compound & symmetry & functional & computed smallest valence-to-conduction band separation at the same k-point [eV] \\
\hline
ordered LiGa$_{0.5}$Al$_{0.5}$O$_{2}$ & P2$_{1}$, monoclinic & HSE06 & 5.99 \\
MoO3·H2O & P21 & r2SCAN+D4 & 2.35 \\